When diffusion of the O interstitial or interstitialcy along the Σ5 (210)[001] symmetric tilt grain boundary in rock-salt TiN is calculated with RPBE (remark: not checked against measurements), the segregation energy relative to the same defect in bulk TiN (negative = favourable) is -5.00 eV.